DFT results

Within transition-state theory on r2SCAN+rVV10 (no better than guessing on published processes), the initial uptake of MoO2Br2 with no inhibitor on bare Mo(110) surface relative to amorphous Ta$_{2}$O$_{5}$ with 4.7 OH nm⁻² (10 Pa precursor partial pressure) (remark: this method missed its lab check on sticking probabilities; first steps on ideal surfaces, not a film's selectivity; one patch of a glass that a learned potential made; the slab has a lower form; this approach missed its lab check on selectivity; uptake on Mo(110) may be too high) is found to have a decadic logarithm of the uptake rate ratio r(Mo(110))/r(Ta$_{2}$O$_{5}$) at 250 °C of 0.0, a decadic logarithm of the uptake rate ratio r(Mo(110))/r(Ta$_{2}$O$_{5}$) at 400 °C of 0.0 and a decadic logarithm of the uptake rate ratio r(Mo(110))/r(Ta$_{2}$O$_{5}$) at 550 °C of 0.1.